{"formula": "ordered Mg0.25Hg0.25Zn0.5O", "sg": "P3m1", "case": "shear strain of +6.75% between the [0001] and [1-100] directions", "xc": "PBEsol+D3(BJ)", "E_strain [meV/atom]": 1.683, "shear stress τ [GPa]": 1.052}
{"formula": "Mn2Fe5Ni", "sg": "Amm2", "xc": "revPBE", "remark": "doubtful: it includes the strain energy of another functional's geometry", "ΔEf [eV per atom]": 0.16}
{"formula": "Ti-Ru-Rh-Al compound Ti3Ru5RhAl3", "sg": "P4mm", "xc": "PET-OMat-S (machine-learned potential)", "remark": "without LO-TO splitting", "ω_max(Γ) [cm-1]": 363}
{"formula": "ruthenium germanide RuGe2", "sg": "Cmce", "xc": "DFT (LDA)", "remark": "doubtful: it includes the strain energy of another functional's geometry", "ΔEf [eV per atom]": -0.13}